The band of the antisymmetric C-H stretch of CH3 bonded to Si (18 modes per cell) on a-SiO₂ with OSi(CH3)3 and OH surface densities of 2.1 and 2.1 nm⁻² (slab model with a cell area of 1.5 nm²) was studied in PBEsol (remark: not checked against measurements; one small patch, and a learned potential made the glass), where its IR intensity per cell with the field normal to the surface equals 14 km/mol.
Within rev-vdW-DF2, the band of the symmetric Ge-H stretch of GeH3 bonded to Si (one mode per cell) at the reacting site before the step GeH3* → GeH* + H2(g) (at two bonded surface atoms (Si-GeH3 and Si-H)) on Si(110) covered with hydrogen except at the reacting site (slab model with a cell area of 1.3 nm²) (remark: not checked against measurements) is found to have an IR intensity per cell with the field normal to the surface of 42 km/mol.